Compound, Space group, System, Theory, Remark, Result
Y3AuZn2, P-3m1, -, DFT-HSE06, -, calculated band gap 0.00 eV
Ce2N2Te, P-3m1, -, DFT-PBEsol, -, mean electron mass 1.79 electron masses
ScHfN2, P63/mmc, -, GAM, -, energy of formation -1.15 eV per atom
VNbMoP3, R3, -, DFT-PBEsol, -, density of states within about 0.2 eV of the Fermi level 0.488 states/eV per atom; shear modulus (Hill average) 129.5 GPa; Young's modulus (Hill average) 321.1 GPa; elastic constant C11 302.9 GPa; elastic constant C12 106.5 GPa; elastic constant C13 164.2 GPa
Rb2LuGaBr5Cl, P1, -, DFT-r2SCAN, doubtful, hole mass (harmonic mean over directions) 0.812 m_e
ordered Al0.25Ga0.75SF, P3m1, -, HSE06+D3(BJ), -, calculated smallest direct gap 4.839 eV
ordered CaHf0.5Zr0.5O3, C2/m, -, optB88-vdW, -, energy of formation -3.71 eV per atom
MnPd, P4/mmm, -, PBEsol+SOC, -, net moment 0.00 μB per atom
CsRbSbF5, Amm2, -, DFT-HSE06, -, calculated smallest direct gap 6.183 eV
MgHfIrAl, F-43m, -, HSE03, -, calculated smallest direct gap 1.797 eV; hole mass (harmonic mean over directions) 0.575 m_e
Mg3La2Cu, Pmm2, -, DFT-HSE06, -, volume 26.6 Å³ per atom
BiSbV2O8, P2, -, DFT-r2SCAN, -, volume 16.1 Å³ per atom
GaAl2P2Sb, I-4m2, -, rSCAN, -, volume 23.1 Å³ per atom
barium hexafluorozirconate, Cmme, "under biaxial strain of +3% in the (001) plane, other dimensions fixed", DFT-PBEsol, -, lowest optical phonon at the zone centre (negative if imaginary) 61.19 cm⁻¹
strontium metatantalate, C2/m, +1.2% shear deformation between [100] and [010], PET-OMAD-S+D3(BJ) (machine-learned potential), -, energy relative to the unstrained cell 0.276 meV/atom; shear stress 0.513 GPa
Sc3TiZn4, P4/mmm, -, MACE-MPA-0 (machine-learned potential), -, bulk modulus 69 GPa
SrPbSSe, P4/mmm, -, MS2, -, volume 28.4 Å³ per atom
Cs2PbCl5Br, I4mm, -, rMGGAC, -, mean electron mass 0.58 electron masses
Cd4Cl3FAt4, I-42m, -, r2SCAN+D3(BJ), -, hole mass (harmonic mean over directions) 1.061 m_e
Ba2IrO4, I4/mmm, -, DFT-r2SCAN, without LO-TO splitting, top optical phonon 551 cm⁻¹
InAl2BP4, R3m, pressurized to 4 GPa, sX-LDA, -, calculated band gap 0.41 eV
Sc6InN7, R-3, -, DFT-PBEsol, without LO-TO splitting, top optical phonon 581 cm⁻¹
Ga2AlPAs2, P3m1, -, mTASK, -, hole mass (harmonic mean over directions) 0.203 m_e
Sr2MnCdO2Se2, Cm, on the lattice of Sr2MnZnO2Se2, DFT-HSE06, -, net moment 0.00 μB per atom